With DFT-HSE06, we obtain for Mg7SiN6 (Ibam) an atomic volume of 11.3 Å³/atom.